Simulation summary

thoreaulite (Ta₂SnO₆), T/K = 300 by DFT (r2SCAN) → lattice thermal conductivity 3.2 W/(m K), isotopically pure lattice thermal conductivity 3.2 W/(m K), lattice thermal conductivity in 100 nm grains 2.5 W/(m K), lattice thermal diffusivity 1.3 mm²/s, isochoric heat capacity 2.48 MJ/(m³ K), heat capacity weighted anharmonic linewidth percent of frequency 3.3
TeS₂ (space group C2) by r²SCAN+rVV10 → switching barrier upper bound 27.2 meV/atom, polar well depth upper bound 27.2 meV/atom, ideal switching field upper bound 4.0 MV/cm, non-polar reference's energy above the crystal 27.2 meV/atom
CrCuS₂ (space group R3m), T/K = 300 by DFT (r2SCAN) → frequency below which heat is carried in 100 nm grains (50%) 99 cm-1, frequency below which heat is carried in 100 nm grains (90%) 210 cm-1
PdMgTeO₆ (space group P3̄1c), T/K = 300 by DFT (r2SCAN) → median speed (heat carriers along the best direction) 2.8 km/s, median lifetime (heat carriers along the best direction) 14 ps